Simulation summary

Within r²SCAN+rVV10, the V2B3(111)/Bi2Te3(0001) interface (remark: this method failed a lab check: work of separation) is found to have an ideal work of separation (W_sep) of 0.78 J/m².
Within r²SCAN+rVV10, I4/mcm Zr2Ni(211) on P-3m1 La2O2S(0001) (remark: this method failed a lab check: work of separation) is found to have an ideal work of separation (W_sep) of 1.96 J/m².
the V(110)/Zn2SiO4(11-20) interface was studied in r²SCAN+rVV10 (remark: this method failed a lab check: work of separation), where its ideal work of separation (W_sep) equals 3.02 J/m².
the NdCuS2(001)/RbSmS2(0001) interface was studied in r²SCAN+rVV10, where its ideal work of separation (W_sep) equals 0.21 J/m², its minimum distance across the interface d_min equals 3.16 Å and its interfacial dipole shift equals 1.86 eV.
Within r²SCAN+rVV10, the Pt2Si(101)/InSe(0001) (P63/mmc) interface (remark: this method failed a lab check: work of separation) is found to have an ideal work of separation (W_sep) of 0.85 J/m².
Cmcm NbB(001) on Ia-3 Dy2O3(110) was studied in r²SCAN+rVV10 (remark: this method failed a lab check: work of separation), where its ideal work of separation (W_sep) equals 1.73 J/m².
Within r²SCAN+rVV10, the Ga(010)/NiGe(011) (MnP type) interface (remark: this method failed its lab check) is found to have a separation work of 2.02 J/m², an adhesion work (no more than twice the surface energy of the metal) of 2.02 J/m² and a wetting angle θ of 58 °.
Within r²SCAN+rVV10, the Cu3Sn(001)/NdSe2(100) interface (remark: this method failed a lab check: work of separation) is found to have an ideal work of separation (W_sep) of 0.65 J/m².
Within r²SCAN+rVV10, the Ni(100)/ScB12(100) interface is found to have an ideal work of separation (W_sep) of 4.33 J/m², a minimum distance across the interface d_min of 2.02 Å and a Φ(film) − Φ(substrate) of 1.05 eV.
Within r²SCAN+rVV10, the InP(100)/BaGeO3(001) interface is found to have an ideal work of separation (W_sep) of 0.76 J/m², a minimum distance across the interface d_min of 2.17 Å and an interfacial dipole shift of 1.56 eV.
Within r²SCAN+rVV10, the Au(001)/W5Si3(101) (W5Si3 type) interface is found to have a separation work of 2.95 J/m², an adhesion work (no more than twice the surface energy of the metal) of 2.79 J/m², a wetting angle θ of 0 ° and an interfacial distance of 1.84 Å.
the PtSi(100)/Ba3P4(010) interface was studied in r²SCAN+rVV10 (remark: this method failed a lab check: work of separation), where its ideal work of separation (W_sep) equals 1.61 J/m².
the GaP(110)/PbS(100) interface was studied in r²SCAN+rVV10, where its ideal work of separation (W_sep) equals 0.43 J/m², its minimum distance across the interface d_min equals 2.33 Å and its interfacial dipole shift equals 0.96 eV.
Within r²SCAN+rVV10, the FePd(100)/t-HfO2(100) interface (remark: this method failed a lab check: work of separation) is found to have an ideal work of separation (W_sep) of 2.15 J/m².
Within r²SCAN+rVV10, bilayer LaAgP2Se6 (remark: this method failed a lab check: work of separation) is found to have a work of adhesion (Wad) of 0.264 J/m².
Within r²SCAN+rVV10, Fd-3m SrPd2(100) on P4/nmm CaHBr(001) (remark: this method failed a lab check: work of separation) is found to have an ideal work of separation (W_sep) of 0.49 J/m².
the Sb2S3(100)/AlP(110) interface was studied in r²SCAN+rVV10, where its ideal work of separation (W_sep) equals 0.46 J/m², its minimum distance across the interface d_min equals 2.38 Å and its interfacial dipole shift equals -0.72 eV.
the CoGa3(111)/Ti6O(0001) interface was studied in r²SCAN+rVV10, where its ideal work of separation (W_sep) equals 3.73 J/m², its minimum distance across the interface d_min equals 2.44 Å and its Φ(film) − Φ(substrate) equals 0.00 eV.
Im-3m Mo(110) on P-3m1 SrMg2Sb2(0001) was studied in r²SCAN+rVV10 (remark: this method failed a lab check: work of separation), where its ideal work of separation (W_sep) equals 1.83 J/m².
the Na(110)/LaOBr(001) (matlockite type) interface was studied in r²SCAN+rVV10 (remark: this method failed a lab check: a work of adhesion's change between two substrates), where its separation work equals 0.18 J/m², its adhesion work (no more than twice the surface energy of the metal) equals 0.18 J/m² and its wetting angle θ equals 108 °.
the ScSb(100)/RhTe(10-10) interface was studied in r²SCAN+rVV10, where its ideal work of separation (W_sep) equals 0.47 J/m², its minimum distance across the interface d_min equals 2.69 Å and its Φ(film) − Φ(substrate) equals -0.50 eV.
Within r²SCAN+rVV10, I4/mcm Fe2B(001) on Pbcn BiVO4(010) (remark: this method failed a lab check: work of separation) is found to have an ideal work of separation (W_sep) of 1.62 J/m².
the trigonal Pr2O3(0001)/ScAlN2(010) [wurtzite (10-10)] interface was studied in r²SCAN+rVV10, where its ideal work of separation (W_sep) equals 1.74 J/m², its minimum distance across the interface d_min equals 1.99 Å and its interfacial dipole shift equals 0.34 eV.
Within r²SCAN+rVV10, the SrN2O6(111)/Li2Se(111) interface is found to have an ideal work of separation (W_sep) of 0.25 J/m², a minimum distance across the interface d_min of 1.98 Å and an interfacial dipole shift of 0.14 eV.
P63/mmc Re(0001) on Fm-3m ZrN(100) was studied in r²SCAN+rVV10, where its ideal work of separation (W_sep) equals 3.05 J/m², its minimum distance across the interface d_min equals 2.16 Å and its Φ(film) − Φ(substrate) equals 3.04 eV.
the rhombohedral CuAlO2(01-12)/orthorhombic perovskite BaTiO3(100) interface was studied in r²SCAN+rVV10, where its ideal work of separation (W_sep) equals 1.69 J/m², its minimum distance across the interface d_min equals 1.91 Å and its interfacial dipole shift equals 0.95 eV.
Within r²SCAN+rVV10, the Zn(0001)/Ta-terminated Ta2AlC(0001) (211 MAX type) interface is found to have a separation work of 3.34 J/m², an adhesion work (no more than twice the surface energy of the metal) of 1.15 J/m², a wetting angle θ of 0 ° and an interfacial distance of 2.11 Å.
Within r²SCAN+rVV10, the PdCu3(110)/ScPt(110) interface is found to have an ideal work of separation (W_sep) of 3.18 J/m², a minimum distance across the interface d_min of 2.53 Å and a Φ(film) − Φ(substrate) of 0.80 eV.
Within r²SCAN+rVV10, the BaZnOS(001)/SrAgP(0001) interface is found to have an ideal work of separation (W_sep) of 0.66 J/m², a minimum distance across the interface d_min of 2.36 Å and an interfacial dipole shift of 0.78 eV.
the AlTi4N3(0001)/LaNbO4(22-1) interface was studied in r²SCAN+rVV10 (remark: this method failed a lab check: work of separation), where its ideal work of separation (W_sep) equals 2.50 J/m².
Within r²SCAN+rVV10, the AgCoO2(0001)/rhombohedral MoS2(0001) interface is found to have an ideal work of separation (W_sep) of 1.20 J/m², a minimum distance across the interface d_min of 2.29 Å and an interfacial dipole shift of -0.60 eV.
Within r²SCAN+rVV10, Fm-3m Au(100) on P4/nmm NdSF(001) (remark: this method failed a lab check: work of separation) is found to have an ideal work of separation (W_sep) of 0.95 J/m².